Simulation summary

Al in Fm-3m, He interstitial at the 1/2⟨110⟩ edge dislocation, 1/2⟨110⟩(111) slip system, dislocation line along ⟨112⟩, one defect every 9.8 Å along the dislocation
functional: PBEsol
distance from He to its nearest atom (in the bulk): 2.22 Å
Löwdin charge of He (in the bulk): 0.14 e